Task: estimate the RPBE//rev-vdW-DF2 result for Al(CH3CH(CH2)CH3)2I* → Al(CH3CH(CH2)CH3)2* + I* on the Al-terminated Al3Ta(110) surface (remark: this method puts whole depositions too far uphill).
Answer: reaction energy with each species adsorbed separately 0.06 eV

Task: estimate the r²SCAN result for an O atom (bonded to 2 In and 1 Ga; 3.15 Å from the defect) at interstitial H (charge -1; as H on metal; nearest metals In at 1.9 Å, In at 1.9 Å, Zn at 3.0 Å, Ga at 3.3 Å and In at 3.4 Å) in amorphous 2:2:1 indium-gallium-zinc oxide (remark: not checked against measurements; a learned potential made the glass; usually not the lowest form at this charge; without the cell's charged background, about 0.2 eV higher per unit of positive charge; with the core hole its sign may differ).
Answer: initial-state O 1s core-level binding energy shift relative to the O average in the defect-free film -0.31 eV and O 1s BE shift (initial state only, same atom, defective minus pristine) -0.12 eV